According to DFT-r2SCAN, an O atom (bonded to 2 In, 1 Ga and 1 Zn; to 1 In, 1 Ga and 1 Zn without the defect; 2.84 Å from the defect) at interstitial H (charge -1; as H on metal; nearest metals Ga at 1.6 Å, Zn at 2.9 Å, Ga at 3.2 Å, In at 3.2 Å and Ga at 3.3 Å) in am-InGaZnO4 (remark: such values missed their lab check; a learned potential made the glass; usually not the lowest form at this charge) has a C_Q (e²qQ/h) of ¹⁷O of 4.58 MHz and an EFG asymmetry parameter η of 0.88.